amorphous In-Ga oxide (In:Ga = 3:1), O atom (bonded to 3 In at 2.05 to 2.15 Å), defect-free, quenched sample 1 / r2SCAN with semicore states (remark: such values missed their lab check; a learned potential made the glass) / NQCC C_Q for ¹⁷O: 3.24 MHz
amorphous SiO2 with 4.1 OH per nm², band of the symmetric C-H stretch of CH2 bonded to C and Si (mixed with the symmetric C-H stretch of CH2 bonded to two C; one mode per cell) at the reacting site after the step O-H* + Si(nPr)Cl3 → O-Si(nPr)Cl2* + HCl, 1.5 nm² cell / r2SCAN+rVV10 (remark: one small patch, and a learned potential made the glass; the product may have lower forms) / average length of the bonds undergoing the stretching vibration: 1.098 Å / bond-parallel Cartesian force constant k∥ between the two bonded atoms: 28.9 eV/Å² / weight of the assigned motion in the band: 60 %
Mo(CH3)Cl* fragmentation step giving MoCl* + CH3* on an Mo(321) slab / r2SCAN+rVV10//rev-vdW-DF2 (remark: the same calculation in rev-vdW-DF2 missed its lab check) / ETS − EIS, with the adsorbed reactant as initial state: 0.20 eV
gas-phase dissociative ionization e⁻ + Ti(OMe)4(OH2) → Ti(OMe)4 + H2O⁺ + 2 e⁻ / r2SCAN-D4//ωB97X-D3(BJ) (remark: not checked against measurements) / thermodynamic threshold (T = 0 K): 12.71 eV